Within DFT-r2SCAN, Nb2Mo8CuPtAl4 (Cm) is found to have a V/N of 15.4 Å³ per atom.

Hg_Zn (site 2 of 7) in triclinic MgZn₇S₄Se₄ (P1, #1) (substitution level 1/14) was studied in M06-2X, where its calculated max. energy gap near E_F equals 5.107 eV and its calculated E_LUMO − E_HOMO equals 5.107 eV.

Within AM05, BeZn6S4Te3 (Cm) is found to have a calculated max. energy gap near E_F of 1.041 eV and a calculated E_LUMO − E_HOMO of 1.041 eV.

A (101̄0) thin film of Sc₃IrGa₂Al₃ (thickness: approx. 12 Å, indexing: ordered cell) was studied in DFT-PBEsol, where its E_vac − E_F equals 3.63 eV.

Within r2SCAN+D3(BJ)+SOC, a nanosheet of rhombohedral AcFBrI (R3m, #160) (3 layers thick) is found to have a m_e* of 0.57 m_0.

Mg substituting for Zn (next to 4 Ru and 8 Zn) in RuAg2Zn5 (C2/m) (1 in 20) was studied in DFT-r2SCAN, where its substitution energy E_sub equals 0.08 eV.

Within vdW-DF-cx, a (100)-oriented surface of monoclinic Nb₂W₂Mo₃ (C2/m, #12) (t_film = 14.9 Å) is found to have a density of states within about 0.2 eV of the Fermi energy of 0.715 states/eV per atom.

Ga substituting for Si (next to 6 Pt and 3 Zr) in Zr3Pt4Si4 (C2/m) (1 in 12) was studied in DFT-r2SCAN, where its density of states within about 0.4 eV of the Fermi energy equals 0.320 states/eV per atom.

Within DFT-PBEsol, orthorhombic K₂SiP₂ (Ibam, #72) is found to have an isotropic shear modulus μ (Hill approximation) of 13.39 GPa, an aggregate Young's modulus Y (VRH) of 34.44 GPa, a polycrystalline Poisson's ratio ν (Hill average) of 0.286, a longitudinal sound speed in the polycrystalline material of 4.603 km s⁻¹, a speed of sound (shear waves, polycrystal) of 2.520 km s⁻¹ and a Debye characteristic temperature from elastic data of 280.6 K.

Li_Ga in Nb₂GaC MAX phase (substitution level 1/8) was studied in DFT-r2SCAN, where its a-axis length equals 3.137 Å, its unit cell dimension c equals 13.63 Å, its average nearest-neighbor distance at the 12-coordinate dopant site equals 3.002 Å and its ΔV/V (per-atom volumes) equals 0.435 %.

Within BEEF-vdW, MgLa2FeO6 (R-3) is found to have a density of states within about 0.4 eV of the Fermi energy of 0.331 states/eV per atom, a spin polarisation near the Fermi level of -99.85 % and a max. atomic spin moment m_s of 1.685 μB.

In3Al3P5Sb (Pm) was studied in DFT-HSE06, where its calculated max. energy gap near E_F equals 0.889 eV and its calculated E_LUMO − E_HOMO equals 0.889 eV.

Within HISS+SOC, Pt4AlGa (Pmc21) is found to have a density of states within about 0.4 eV of the Fermi energy of 0.301 states/eV per atom.

Baᵢ⁰ in PbFCl-type BaFCl (supercell of 24 atoms) was studied in DFT (LDA) (remark: doubtful: a missing or small moment may come from starting with too little spin, or none), where its cell spin magnetic moment equals 0.000 μB and its max. atomic spin moment m_s equals 0.000 μB.

Within DFT-r2SCAN, v_Fe⁰ (next to 6 Co and 6 Fe) in rhombohedral Fe₂Co₂Pt (R3m, #160) (supercell of 35 atoms) is found to have a density of states within about 0.4 eV of the Fermi energy of 0.736 states/eV per atom, a spin polarisation near the Fermi level of -60.04 %, a cell spin magnetic moment of 66.59 μB and a max. atomic spin moment m_s of 3.117 μB.

orthorhombic ZrSbSe (Immm, #71) was studied in DFT (LDA), where its density of states within about 0.2 eV of the Fermi energy equals 0.178 states/eV per atom.

Within r2SCAN+SOC, Ga_Ge in hexagonal Zr₅GeSb₃ (P6₃/mcm, #193) (substitution level 1/4) is found to have a density of states within about 0.4 eV of the Fermi energy of 0.434 states/eV per atom.

Sn_Al (next to 12 Al) in cubic NiAl₇ (Fm3̄m, #225) (substitution level 1/28) was studied in DFT (LDA), where its density of states within about 0.4 eV of the Fermi energy equals 0.422 states/eV per atom.

Within r2SCAN+D4, monoclinic MgHgZn₂Se₄ (Cm, #8) is found to have a m_e* of 0.12 m_0.

tetragonal CaAu₄Cd₂ (I4/mmm, #139) was studied in DFT-r2SCAN, where its density of states within about 0.2 eV of the Fermi energy equals 0.256 states/eV per atom.

Within DFT-HSE06, a (100)-oriented surface of orthorhombic W₂B₃ (Imm2, #44) (t_film = 12.1 Å) is found to have a calculated band gap of 0.00 eV.

Sb_Bi (site 2 of 2) in rhombohedral Ge₂Bi₂Te₅ (R3m, #160) (substitution level 1/8) was studied in rev-vdW-DF2, where its substitution energy E_sub equals 0.21 eV.

Within DFT-r2SCAN, a (110)-oriented surface of tetragonal RhCu₄Al₅ (P4/m, #83) (t_film = 18.6 Å) is found to have a surface energy of 1.67 J/m².

Within SevenNet-0 (machine-learned potential), hexagonal K₂NaP (P6₃mc, #186) is found to have a highest Gamma-point phonon wavenumber of the calculated cell of 175.8 cm⁻¹.